## hexagonal ZnO (P63mc, #186), As replacing O at the I1 fault, (0001) plane,, in the q = -1 charge state
r2SCAN meta-GGA results
remark: not checked against measurements
dopant segregation energy at the site closest to the fault plane, taken from the side of the polar fault with the lower dopant energy, negative values meaning segregation is favored: -0.051 eV

## hexagonal AlN (P63mc, #186), Si_Al at the (0001) I2 stacking fault, in the q = +1 charge state
HSE06 on r²SCAN geometries results
remark: not checked against measurements
dopant segregation energy at the site closest to the fault plane, taken from the side of the polar fault with the lower dopant energy, negative values meaning segregation is favored: 0.285 eV
dopant segregation energy at the most favorable site near the fault, taken from the side of the polar fault with the lower dopant energy, negative values meaning segregation is favored: 0.005 eV

## Ta in place of one Co atom 3.0 Å below the Co/Si-terminated CoSi(100) surface
rev-vdW-DF2 results
remark: this method missed its lab check on pure metals
energy of segregation from the corresponding site 4.3 Å deep to this site (negative if favorable): -0.56 eV

## cubic Cu (Fm-3m, #225), Mo substituting for Cu at the (111) coherent twin boundary
PBEsol on r²SCAN geometries results
remark: not checked against measurements
ΔE_seg (site adjacent to the fault plane, nearest position, negative = segregation favored): 0.064 eV
minimum segregation energy among sites near the fault, negative if attractive: -0.012 eV

## cubic GaP (F-43m, #216), germanium replacing phosphorus at the intrinsic stacking fault on the (111) plane, in the q = -1 charge state
HSE06 on r²SCAN geometries (VASP) results
remark: not checked against measurements; uncertain by about 0.005 eV from the potential step across the fault
dopant segregation energy at the site closest to the fault plane, taken from the side of the polar fault with the lower dopant energy, negative values meaning segregation is favored: -0.003 eV
dopant segregation energy at the most favorable site near the fault, taken from the side of the polar fault with the lower dopant energy, negative values meaning segregation is favored: -0.005 eV

## cubic Ru (Fm-3m, #225), zirconium replacing ruthenium at the intrinsic stacking fault on the (111) plane
RPBE on rescaled r²SCAN geometries (VASP) results
remark: not checked against measurements
ΔE_seg (site adjacent to the fault plane, nearest position, negative = segregation favored): 0.451 eV
minimum segregation energy among sites near the fault, negative if attractive: -0.080 eV

## hexagonal SiC (P63mc, #186), one Hf atom replacing one Si atom at the (3,1)-type single Shockley SF on (0001), 4H polytype, Zhdanov stacking sequence running towards the silicon face, in the 0 charge state
r²SCAN (VASP) results
remark: not checked against measurements
E_seg (site nearest the SF plane vs. bulk k site, negative = bound): 0.212 eV
minimum segregation energy over sites near the fault (with respect to the cubic site in the bulk, negative for attraction): -0.006 eV

## InAs (F-43m), S on As's site at the intrinsic stacking fault on (111), charge +1
PBEsol on rescaled r²SCAN geometries (VASP) results
remark: not checked against measurements; uncertain by about 0.005 eV from the potential step across the fault
dopant segregation energy at the site closest to the fault plane, taken from the side of the polar fault with the lower dopant energy, negative values meaning segregation is favored: -0.003 eV
dopant segregation energy at the most favorable site near the fault, taken from the side of the polar fault with the lower dopant energy, negative values meaning segregation is favored: -0.009 eV

## GaN (P63mc), Be on Ga's site at the extrinsic stacking fault on (0001), charge -1
HSE06 on r²SCAN geometries results
remark: not checked against measurements
dopant segregation energy at the site closest to the fault plane, taken from the side of the polar fault with the lower dopant energy, negative values meaning segregation is favored: 0.195 eV
dopant segregation energy at the most favorable site near the fault, taken from the side of the polar fault with the lower dopant energy, negative values meaning segregation is favored: 0.005 eV

## cubic Al (Fm-3m, #225), Pb_Al at the unstable stacking fault along the 1/6[11-2] slip path on (111)
RPBE on r²SCAN geometries results
remark: not checked against measurements
ΔE_seg (site adjacent to the fault plane, nearest position, negative = segregation favored): -0.210 eV

## single substitutional Ni impurity in the surface plane of Pt(111)
RPBE on rescaled rev-vdW-DF2 geometries results
remark: the same calculation in rev-vdW-DF2 missed its lab check on pure metals; reference state: magnetic, but relaxed without spin
energy of segregation from the corresponding site 4.6 Å deep to this site (negative if favorable): 0.53 eV

## cubic GaAs (F-43m, #216), interstitial sodium at a coherent (111) twin boundary, rotational twin, charge state +1
HSE06 on r²SCAN geometries (VASP) results
remark: not checked against measurements; uncertain by about 0.005 eV from the potential step across the fault
minimum segregation energy over sites in the planar fault, for the side of the polar fault on which the defect has the lower energy, negative if bound to the fault: -0.438 eV

## cubic Ir (Fm-3m, #225), platinum replacing iridium at the intrinsic stacking fault on the (111) plane
PBEsol on r²SCAN geometries results
remark: not checked against measurements
ΔE_seg (site adjacent to the fault plane, nearest position, negative = segregation favored): -0.029 eV

## cubic AlP (F-43m, #216), selenium replacing phosphorus at the intrinsic stacking fault on the (111) plane, in the q = +1 charge state
r²SCAN (VASP) results
remark: not checked against measurements; uncertain by about 0.005 eV from the potential step across the fault
dopant segregation energy at the site closest to the fault plane, taken from the side of the polar fault with the lower dopant energy, negative values meaning segregation is favored: 0.040 eV
dopant segregation energy at the most favorable site near the fault, taken from the side of the polar fault with the lower dopant energy, negative values meaning segregation is favored: -0.003 eV

## B_Ti defect at a depth of 1.3 Å in Si-terminated C49-TiSi2(021), axes a < c < b, B relaxes off the site
BEEF-vdW on rescaled rev-vdW-DF2 geometries results
remark: the same calculation in rev-vdW-DF2 missed its lab check on pure metals; the real surface would probably be partly covered by its own adatoms; a host atom moved far off its site; metastable, as a structure with a displaced host atom lies lower; reference state: a host atom moved far off its site
energy of segregation from the corresponding site 4.5 Å deep to this site (negative if favorable): -0.87 eV

## C in place of one Si atom 1.4 Å below the Si-terminated NiSi2(111) surface, C relaxes off the site
BEEF-vdW on rescaled rev-vdW-DF2 geometries results
remark: the same calculation in rev-vdW-DF2 missed its lab check on pure metals; metastable, as a structure with a displaced host atom lies lower; reference state: a whole plane shifted sideways, so it may depend on the slab's size
energy of segregation from the corresponding site 4.6 Å deep to this site (negative if favorable): -0.21 eV

## Ge (Fd-3m), Ga on Ge's site at the intrinsic stacking fault on (111), charge 0, with its carrier, as in a heavily doped crystal
r²SCAN (VASP) results
remark: not checked against measurements
ΔE_seg (site adjacent to the fault plane, nearest position, negative = segregation favored): -0.035 eV

## cubic Si (Fd-3m, #227), oxygen interstitial at an intrinsic-type stacking fault with (111) fault plane, in the q = 0 charge state
PBEsol on rescaled r²SCAN geometries (VASP) results
remark: not checked against measurements
defect–fault interaction energy at the energetically preferred fault site, negative if attractive: -0.006 eV

## Ag in place of one Si atom in the top plane of the Si-terminated IrSi(011) surface, axes b < a < c
RPBE on rescaled rev-vdW-DF2 geometries results
remark: the same calculation in rev-vdW-DF2 missed its lab check on pure metals; reference state: a whole plane shifted sideways, so it may depend on the slab's size
energy of segregation from the corresponding site 4.5 Å deep to this site (negative if favorable): -1.82 eV

## cubic Rh (Fm-3m, #225), Cd_Rh at the unstable stacking fault along the 1/6[11-2] slip path on (111)
RPBE on r²SCAN geometries results
remark: not checked against measurements
ΔE_seg (site adjacent to the fault plane, nearest position, negative = segregation favored): -0.192 eV

## cubic Ag (Fm-3m, #225), Mn_Ag at the unstable stacking fault along the 1/6[11-2] slip path on (111)
PBEsol on r²SCAN geometries results
remark: not checked against measurements
ΔE_seg (site adjacent to the fault plane, nearest position, negative = segregation favored): 0.021 eV
minimum segregation energy among sites near the fault, negative if attractive: 0.002 eV

## Au (Fm-3m), Rh on Au's site at the intrinsic stacking fault on (111)
PBEsol on r²SCAN geometries results
remark: not checked against measurements
ΔE_seg (site adjacent to the fault plane, nearest position, negative = segregation favored): 0.110 eV
minimum segregation energy among sites near the fault, negative if attractive: 0.012 eV